Computed values

Within DFT-r2SCAN, O_i (q = 0) in Hf4C3N (Pm-3m) (32-atom host supercell, chemical potentials taken from the elemental phases) (remark: doubtful) is found to have a defect formation energy of 0.4 eV.
Within DFT (LDA), v_Si (q = 0) (site 1 of 3) in GeSi7 (R3) (supercell size: 32 atoms, chemical potential limit: Ge-rich) (remark: doubtful: it includes the strain energy of another functional's geometry) is found to have a defect formation energy of 2.1 eV.
V_Te (q = 0) in Ga2S2Te (I41md) (40-atom host supercell, chemical potentials taken from the elemental phases) was studied in DFT-PBE, where its defect formation energy equals 2.0 eV.
V_S (q = 0) in Rb4GeS4 (P-43m) (36-atom host supercell, chemical potentials taken from the elemental phases) was studied in DFT-PBEsol, where its defect formation energy equals 1.8 eV.
Al_In (q = 0) (site 3 of 3) in In3Ga2AlP6 (P3m1) (36-atom host supercell, chemical potentials taken from the elemental phases) was studied in PBE+D4 (remark: doubtful: it includes the strain energy of another functional's geometry), where its defect formation energy equals -0.8 eV.
V_Cd (q = 0) (site 3 of 5) in Cd5ZnSSe5 (P3m1) (36-atom host supercell, chemical potentials taken from the elemental phases) was studied in DFT (LDA) (remark: doubtful: it includes the strain energy of another functional's geometry), where its defect formation energy equals 3.8 eV.
Ta_Li (q = 0) in ferroelectric LiTaO3 (40-atom host supercell, chemical potentials taken from the elemental phases) was studied in DFT-PBEsol, where its defect formation energy equals 3.8 eV.
B_i (q = 0) in LaBN2 (P-1) (24-atom host supercell, chemical potentials taken from the elemental phases) was studied in DFT-PBEsol, where its defect formation energy equals 3.5 eV.
Within DFT-r2SCAN, a neutral Li interstitial in alpha-SnO (P4/nmm) (under -0.75% of biaxial strain in the (001) plane, 32-atom cell, O-rich) (remark: doubtful: it includes the strain energy of another functional's geometry) is found to have a defect formation energy of 0.5 eV.
V_Be (q = 0) in tetragonal BeSO4 (30-atom host supercell, chemical potentials taken from the elemental phases) was studied in DFT-PBEsol (remark: doubtful: it includes the strain energy of another functional's geometry), where its defect formation energy equals 8.7 eV.
Within PBEsol+D3(BJ), Cs_I (q = 0) in CsI (Fm-3m) (supercell size: 32 atoms, chemical potential limit: Cs-rich) (remark: doubtful: it includes the strain energy of another functional's geometry) is found to have a defect formation energy of 1.3 eV.
S_W (q = 0) (next to 6 S) in W2S3Se (P3m1) (24-atom host supercell, chemical potentials taken from the elemental phases) was studied in DFT (LDA) (remark: doubtful: it includes the strain energy of another functional's geometry), where its defect formation energy equals 5.9 eV.
In_i (q = 0) in CuIn2O4 (Fd-3m) (28-atom host supercell, chemical potentials taken from the elemental phases) was studied in DFT-r2SCAN (remark: doubtful: it includes the strain energy of another functional's geometry), where its defect formation energy equals -2.8 eV.
Within DFT (LDA), v_S (q = 0) in Zn2SSe (P-4m2) (referenced to the elemental phases, 32 atoms per supercell, biaxial ε∥ = -1% in (001)) (remark: doubtful: it includes the strain energy of another functional's geometry) is found to have a defect formation energy of 4.4 eV.
Within DFT (LDA), v_O (q = 0) (next to 3 In and 1 Zn) in InGaZnO4 (R3m) (28-atom host supercell, chemical potentials taken from the elemental phases) (remark: doubtful: it includes the strain energy of another functional's geometry) is found to have a defect formation energy of 4.6 eV.
V_Se (q = 0) (site 1 of 3) in Mo4SSe3Te4 (Pm) (24-atom host supercell, chemical potentials taken from the elemental phases) was studied in DFT (LDA), where its defect formation energy equals 3.4 eV.
Within SevenNet-l3i5 (machine-learned potential), v_Ge (q = 0) (site 3 of 3) in Ge3Si5 (P3m1) (supercell size: 32 atoms, chemical potential limit: Ge-rich) is found to have a defect formation energy of 2.5 eV.
V_Si (q = 0) (site 3 of 6) in Si6Ge5Sn (P1) (24-atom host supercell, chemical potentials taken from the elemental phases) was studied in DFT-r2SCAN (remark: doubtful), where its defect formation energy equals 2.1 eV.
V_N (q = 0) in Ge3N4 (I-43d) (supercell size: 28 atoms, chemical potential limit: Ge-rich) was studied in DFT-PBE, where its defect formation energy equals 2.4 eV.
Within DFT-PBE, v_Ti (q = 0) in B2 TiFe (supercell size: 32 atoms, chemical potential limit: Ti-rich) is found to have a defect formation energy of 3.8 eV.
Within DFT-PBEsol, a neutral H interstitial in In6PAs5 (P3m1) (36-atom cell, from the pure elements) is found to have a defect formation energy of 1.3 eV.
V_Sr (q = 0) in SrScIr4 (F-43m) (24-atom host supercell, chemical potentials taken from the elemental phases) was studied in DFT-PBE (remark: doubtful: it includes the strain energy of another functional's geometry), where its defect formation energy equals 1.5 eV.
Within MACE-MPA-0 (machine-learned potential), Li_i (q = 0) in low quartz (SiO2) (supercell size: 27 atoms, chemical potential limit: O-rich) is found to have a defect formation energy of -0.7 eV.
Within DFT-PBEsol, In_Ga (q = 0) (site 2 of 2) in InGa2AlSb4 (Pmm2) (32-atom host supercell, chemical potentials taken from the elemental phases) is found to have a defect formation energy of 0.1 eV.
Within revPBE, a neutral Ge-on-Si antisite (site 2 of 4) in HfGeSi2O8 (Pmm2) (24-atom cell, from the pure elements) (remark: doubtful: it includes the strain energy of another functional's geometry) is found to have a defect formation energy of 3.9 eV.
In_Al (q = 0) (6-fold site) in InAlO3 (P1) (30-atom host supercell, chemical potentials taken from the elemental phases) was studied in DFT-r2SCAN, where its defect formation energy equals 3.6 eV.
Within optB88-vdW, Sn_Pb (q = 0) in SnPbSSe (R3m) (28-atom host supercell, chemical potentials taken from the elemental phases) (remark: doubtful: it includes the strain energy of another functional's geometry) is found to have a defect formation energy of 0.2 eV.
V_Mo (q = 0) (site 1 of 2) in Ta2Mo2AsP3 (Cm) (24-atom host supercell, chemical potentials taken from the elemental phases) was studied in PET-OMAD-S (machine-learned potential), where its defect formation energy equals 2.1 eV.
V_Cd (q = 0) in CdCr2Se4 spinel (28-atom host supercell, chemical potentials taken from the elemental phases) was studied in DFT-PBEsol, where its defect formation energy equals 1.6 eV.
V_Ga (q = 0) (site 2 of 2) in GaAl2N3 (Cm) (36-atom host supercell, chemical potentials taken from the elemental phases) was studied in DFT-PBE, where its defect formation energy equals 7.0 eV.
A neutral Ti-on-Ta antisite in TiTaSi4 (F222) (36-atom cell, from the pure elements) was studied in WC (remark: doubtful: it includes the strain energy of another functional's geometry), where its defect formation energy equals -0.3 eV.
V_Fe (q = 0) (site 2 of 2) in Fe6GaBi (P-6m2) (24-atom host supercell, chemical potentials taken from the elemental phases) was studied in PET-OMat-S (machine-learned potential), where its defect formation energy equals 0.6 eV.